First-principles data

r2SCAN run on trigonal Cd6S2SeTe3 (P3m1, #156), -1% strain applied along the [0001] axis finished: elastic strain energy = 0.642 meV/atom, axial stress under uniaxial loading (tensile positive) = -0.575 GPa
r2SCAN run on orthorhombic Cs2PdS2 (Cmc21, #36), -1.2% equibiaxial strain in (100) finished: elastic strain energy = 2.119 meV/atom, average in-plane normal stress (+ tensile, − compressive) = -0.865 GPa
r2SCAN+SOC run on A15 V3Sn (Pm-3n), -1% biaxial strain in the (111) plane finished: elastic strain energy = 1.091 meV/atom, average in-plane normal stress (+ tensile, − compressive) = -0.954 GPa
r2SCAN+SOC run on tetragonal InGa2 (I4/mmm, #139), +2% equibiaxial strain in (001) (remark: doubtful: the k-mesh, or the interpolation on it, may be too coarse) finished: elastic strain energy = 5.434 meV/atom, average in-plane normal stress (+ tensile, − compressive) = 1.652 GPa
r2SCAN run on hexagonal molybdenum digermanide (P6222, #180), -1.5% equibiaxial strain in (0001) finished: elastic strain energy = 6.949 meV/atom, average in-plane normal stress (+ tensile, − compressive) = -5.110 GPa
r2SCAN run on orthorhombic CdZnSnO4 (Pmma, #51), uniaxial strain ∥ [001]: -3%, transverse dimensions constant (remark: doubtful: two programs disagree under PBEsol) finished: elastic strain energy = 8.125 meV/atom
MACE-MPA-0 (machine-learned potential) run on Zr2Si (I4/mcm), -0.75% uniaxial strain along [001] finished: elastic strain energy = 0.543 meV/atom, axial stress under uniaxial loading (tensile positive) = -1.199 GPa
PET-MAD-S 1.6 (machine-learned potential) run on tetragonal CaAg2GeS4 (I-42m, #121), uniaxial strain ∥ [001]: -1.5%, transverse dimensions constant finished: elastic strain energy = 1.107 meV/atom, axial stress under uniaxial loading (tensile positive) = -1.105 GPa